First-principles data

Within r2SCAN+rVV10//rev-vdW-DF2, the reaction Co(tmeda)Cl2* + O* → Co(CH3N(CH3)CH2CHN(CH3)CH3)Cl2* + OH* on Co(0001) (tmeda: tetramethylethylenediamine) (remark: the same calculation in rev-vdW-DF2 missed its lab check; a bond is so stretched that an adsorbate may be little more than its pieces; its magnetic state may differ from rev-vdW-DF2's; the barrier may be far too high, as the path may not begin at the reactant's lowest pose; further bonds break past the saddle) is found to have an E_act vs. separately adsorbed reactants of 2.85 eV.
Within optB88-vdW//rev-vdW-DF2, the reaction Ir(MeCp)(chd)* + O* → Ir(cyclo[CH2CHCHCHCHCH])(MeCp)* + OH* on Ir(100) (chd: 1,3-cyclohexadiene) (remark: the same calculation in rev-vdW-DF2 missed its lab check; an adsorbate's ring lies on the surface, and has nearly left its metal; DFT didn't follow the whole path) is found to have an E_act vs. separately adsorbed reactants of 0.74 eV.
the reaction Rh(CH2CHCHCH2)(Cp)* + O* → Rh(CH2CHCHCH2)* + cyclo[CH(O)CHCHCHCH]* on Rh(100) was studied in r2SCAN+rVV10//rev-vdW-DF2 (remark: the same calculation in rev-vdW-DF2 missed its lab check; an adsorbate's ring lies on the surface, and has nearly left its metal; only an estimate, as no saddle converged), where its E_act vs. separately adsorbed reactants equals 1.79 eV.
Within RPBE//rev-vdW-DF2, TaF₅* + H* → TaF₄* + HF* at the Si-terminated (10-12) facet of TaSi₂ with 13.8 H per nm² already preadsorbed (simulation cell of 1.53 nm² in the surface plane) (remark: the surface itself rearranges; the barrier may be too high, as the path starts above the reactants' lowest state; the layer rearranges into a higher form than its reference, and a lower one may exist; the barrier may be too low, as DFT didn't follow the whole path; DFT didn't follow the whole path) is found to have an E_act vs. separately adsorbed reactants of 2.57 eV.
the reaction Ru(CH2CHCH2)2(cod)* + O* → Ru(cyclo[CCH2CH2CHCHCH2CH2CH])(CH2CHCH2)2* + OH* on Ru(0001) precovered with 7.5 O per nm² (1.59 nm² cell, cod: 1,5-cyclooctadiene) was studied in r2SCAN+rVV10//rev-vdW-DF2 (remark: the same calculation in rev-vdW-DF2 missed its lab check on clean surfaces' barriers; the barrier may be too high, as the path starts above the reactants' lowest state), where its E_act vs. separately adsorbed reactants equals 1.91 eV.
Within optB88-vdW//rev-vdW-DF2, the reaction Zr(CH3CH(CH2)CH3)Cl3* + H* → ZrCl3* + CH3CH(CH3)CH3* on Al-terminated D023-ZrAl3(110) (remark: the same calculation in rev-vdW-DF2 missed its lab check) is found to have an E_act vs. separately adsorbed reactants of 0.77 eV.
the reaction MoF₅* + Al* → MoF₄* + AlF* on Mo(110) precovered with 14.3 Al per nm² (simulation cell of 1.12 nm² in the surface plane) was studied in rev-vdW-DF2 (remark: this method missed its lab check on clean surfaces' barriers; an adsorbed state may be short-lived; it may split as it lands), where its E_act vs. separately adsorbed reactants equals 0.52 eV.
the reaction SiI* + H* → HI* + Si* on Si/Ti-terminated Ti5Si3(0001) was studied in RPBE//rev-vdW-DF2 (remark: the program warned about an electronic state; a much lower path may exist; the path's real top is probably higher; only an estimate, as no saddle converged), where its E_act vs. separately adsorbed reactants equals 2.50 eV.